Compound  Functional  Shortest bond from adsorbate C to surface Ru [Å]  Shortest bond from adsorbate O to surface Ru [Å]  Longest C-C bond length within the adsorbate [Å]  C-O bond length within the adsorbate [Å]
c-C(CC)CCC(CH3)(O)CHCH/Ru(10-11)  rev-vdW-DF2  2.04  2.03  1.55  1.47